| Crystal | Case | Method | Summed spin population Σρ(Al) [electrons] | Summed spin population Σρ(C) [electrons] | Summed spin population Σρ(O) [electrons] | Summed spin population Σρ(Y) [electrons] |
|---|---|---|---|---|---|---|
| α-Al2O3 | Y–C defect pair (Y_Al–C_O), net charge 0, spin quantum number 1, approx. C1 local symmetry | DD-PBE0 on HSE06 geometries | 0.12 | 1.49 | 0.31 | 0.07 |